{"formula": "trigonal PbB₂O₃F₂", "sg": "P31m, #157", "xc": "PBEsol", "hole mass (harmonic mean over directions) [m_e]": 1.734}
{"formula": "Mo6Ag", "sg": "Fmmm", "case": "(010) surface, 4.4 Å film", "xc": "BEEF-vdW", "density of states within about 0.2 eV of the Fermi level [states/eV per atom]": 0.996}
{"formula": "Zr2Se3Te", "sg": "C2/m", "xc": "r²SCAN+D3(BJ)", "energy of formation [eV per atom]": -1.44}
{"formula": "trigonal InGa₂N₂As", "sg": "P3m1, #156", "case": "neutral As-on-In antisite (site 1 of 2), simulation box of 48 atoms", "xc": "LDA", "largest spin moment on one atom [μB]": 0.000}
{"formula": "orthorhombic Ba₂AuCu", "sg": "Amm2, #38", "case": "neutral Ba-site vacancy (6-fold site), simulation box of 24 atoms", "xc": "r2SCAN", "density of states within about 0.4 eV of the Fermi level [states/eV per atom]": 0.682}
{"formula": "orthorhombic Ag₂SiSeTe₂", "sg": "Cmc2₁, #36", "xc": "HSE06", "volume [Å³ per atom]": 28.6}
{"formula": "tetragonal ZrTi₄Co", "sg": "P4/mmm, #123", "xc": "HSE06", "density of states within about 0.2 eV of the Fermi level [states/eV per atom]": 0.663, "spin polarisation near the Fermi level [%]": -3.21, "largest spin moment on one atom [μB]": 1.524}
{"formula": "monoclinic ordered Ba₀.₅Sr₀.₂₅Ca₀.₂₅", "sg": "Cm, #8", "case": "Zr substituting for Ca, 1 in every 9 substituted", "xc": "r2SCAN", "remark": "doubtful: it includes the strain energy of another functional's geometry", "substitution energy [eV]": 2.62}
{"formula": "orthorhombic Pb₂HgF₆", "sg": "Immm, #71", "case": "(1 0 0) face, 8.2 Å thick layer", "xc": "r2SCAN", "surface energy [J/m²]": 0.28}
{"formula": "Au6Ag5Sn", "sg": "C2/m", "xc": "SevenNet-l3i5 (machine-learned potential)", "shear modulus (Hill average) [GPa]": 10.54, "Young's modulus (Hill average) [GPa]": 30.63, "Poisson's ratio (Hill average)": 0.453, "longitudinal speed of sound in a polycrystal [km/s]": 2.993, "transverse speed of sound in a polycrystal [km/s]": 0.875, "elastic Debye temperature [K]": 112.3}
{"formula": "tetragonal CaYS₂", "sg": "P4/mmm, #123", "xc": "LDA", "density of states within about 0.2 eV of the Fermi level [states/eV per atom]": 0.292, "mean Fermi velocity [10⁵ m/s]": 7.839}
{"formula": "cubic PdRh₂Se₄", "sg": "Fd3̄m, #227", "xc": "PBEsol", "Poisson's ratio (Hill average)": 0.407}
{"formula": "tetragonal BaPt₂Al₂", "sg": "P4/nmm, #129", "xc": "r2SCAN", "volume [Å³ per atom]": 21.0}
{"formula": "trigonal RaGaAs", "sg": "P3m1, #156", "case": "(112̄0) face, 6.5 Å thick layer", "xc": "PET-MAD-S 1.6 (machine-learned potential)", "surface energy [J/m²]": 0.42}
{"formula": "trigonal MgZn₅S₅Se", "sg": "P3m1, #156", "case": "neutral Zn-site vacancy (site 5 of 5), simulation box of 36 atoms", "xc": "r²SCAN+D3(BJ)-ATM", "remark": "doubtful: the moment doesn't fit the electron count, so bands are partly filled on this k-mesh", "net spin moment of the cell [μB]": 0.750, "largest spin moment on one atom [μB]": 0.239}
{"formula": "cubic HfWZn₄", "sg": "F4̄3m, #216", "case": "neutral Hf-on-Zn antisite, simulation box of 24 atoms", "xc": "PBEsol", "density of states within about 0.4 eV of the Fermi level [states/eV per atom]": 0.573}
{"formula": "monoclinic Na₆P₂SbSe₇", "sg": "Cm, #8", "case": "dopants on nearby sites", "xc": "HSE06", "theoretical widest gap near the Fermi level [eV]": 0.954, "theoretical gap between filled and empty levels [eV]": 0.954}
{"formula": "KLi2As", "sg": "Pmmn", "xc": "PBEsol", "energy of formation [eV per atom]": -0.58}
{"formula": "SiC", "case": "P substituting for Si in a sheet, 6.25% P substitution", "xc": "HSE06", "height between the outermost atoms [Å]": 0.000, "mean distance from the doped site to its 3 nearest neighbours [Å]": 1.731, "change in area per atom [%]": -0.390}
{"formula": "tetragonal Zr₄AuAg", "sg": "P4/mmm, #123", "xc": "r2SCAN", "lattice constant a [Å]": 3.282, "lattice constant c [Å]": 11.82, "density [g/cm³]": 8.733, "mean distance to the nearest neighbour [Å]": 3.003, "shortest distance between two atoms [Å]": 2.986}
{"formula": "monoclinic RbK₃Au₂P₂", "sg": "Pm, #6", "case": "Ba substituting for K (site 2 of 3), 1 in every 12 substituted", "xc": "r2SCAN", "lattice constant a [Å]": 6.138, "lattice constant b [Å]": 6.171, "lattice constant c [Å]": 6.270, "mean distance from the doped site to its 15 nearest neighbours [Å]": 3.699, "change in volume per atom [%]": -0.893}
{"formula": "orthorhombic Ti₂F₃I₃", "sg": "Amm2, #38", "xc": "r²SCAN+D3(BJ)", "remark": "doubtful", "lattice constant b [Å]": 9.868}
{"formula": "rhombohedral Al₂SnI₆", "sg": "R3, #146", "xc": "r²SCAN+D3(BJ)", "volume [Å³ per atom]": 41.0}
{"formula": "tetragonal NbV₄Mn₅", "sg": "P4/mmm, #123", "case": "(1 1 0) face, 6.1 Å thick layer", "xc": "r2SCAN", "remark": "doubtful", "mean distance to the nearest neighbour [Å]": 2.504, "distance between the film's outermost nuclei [Å]": 4.978, "shortest distance between two atoms [Å]": 2.487}
{"formula": "AgAuCu4I4Br4", "sg": "Imm2", "xc": "r2SCAN", "density of states within about 0.4 eV of the Fermi level [states/eV per atom]": 0.802, "energy of mixing from AgCu2I2Br2 and AuCu2I2Br2 in the Cmm2 structure [meV/atom]": -0.004}
{"formula": "monoclinic Ta₃MoIr₈Co₄", "sg": "Cm, #8", "xc": "PBEsol", "energy of formation [eV per atom]": -0.46}
{"formula": "orthorhombic La₃Al₃Si", "sg": "Imm2, #44", "case": "(0 1 0) face, 11.0 Å thick layer", "xc": "HSE06", "work function [eV]": 3.37}
{"formula": "trigonal RuAgF₆", "sg": "P3̄1c, #163", "xc": "r2SCAN", "largest spin moment on one atom [μB]": 1.789}
{"formula": "tetragonal La₈As₄SbP₃", "sg": "I4/mmm, #139", "xc": "PET-MAD-S 1.6 (machine-learned potential)", "volume [Å³ per atom]": 29.1}
{"formula": "SnPtS3Te", "sg": "P3m1", "xc": "vdW-DF-C09", "remark": "doubtful", "density of states within about 0.4 eV of the Fermi level [states/eV per atom]": 0.273}
{"formula": "Mg2RhAl4Ge2", "sg": "C2/m", "case": "neutral Rh interstitial, 36-atom cell", "xc": "PBEsol", "density of states within about 0.4 eV of the Fermi level [states/eV per atom]": 0.227}
{"formula": "trigonal In₇GaP₅As₃", "sg": "P3m1, #156", "case": "neutral P-site vacancy (site 3 of 5), simulation box of 48 atoms", "xc": "r2SCAN", "mean outward shift of the defect site's first shell of neighbours [Å]": -0.313, "largest shift of a host atom [Å]": 0.646}